Calculated properties

[SCAN] BeCdSn2As4 (space group I-42m, No. 121), neutral Va_Sn, relative to the pure elements, supercell of 32 atoms (remark: doubtful: it includes the strain energy of another functional's geometry): E_f = 3.8 eV
[rMS-RPBEl] Ni2BiSbO8 (space group Imm2, No. 44): electronic density of states near the Fermi level (within about 0.4 eV) = 0.117 states/eV per atom, spin polarisation of the electronic states near the Fermi level = 83.71 %, largest single-site spin moment (m_max) = 1.003 Bohr magnetons
[SevenNet-l3i5 (machine-learned potential)] Sr2Rh5Zn5 (space group Pmmm, No. 47), Eu_Sr (next to 12 Rh and 6 Zn), 1 out of 4: substitutional energy = -0.3 eV
[optB88-vdW] Hf2ZrIn3 (space group Cmmm, No. 65) (remark: doubtful: it includes the strain energy of another functional's geometry): E_form = -0.2 eV per atom
[DFT-PBEsol] CuAlF6(11-20) (space group R-3, No. 148), film 4.8 angstroms in thickness: surface energy = 0.6 J/m²
[DFT-r2SCAN] TaAu5 (space group C2/m), (100) surface, 17.9 Å film: workfunction = 4.5 eV
[HISS] ThN, slab model of the (001) surface, approx. thickness 13 Å, Sc instead of the outermost Th: electronic density of states near the Fermi level (within about 0.2 eV) = 0.142 states/eV per atom
[DFT-HSE06] KLa2TaO6 (space group R3, No. 146), W_Ta, 1 out of 4: substitutional energy = 3.8 eV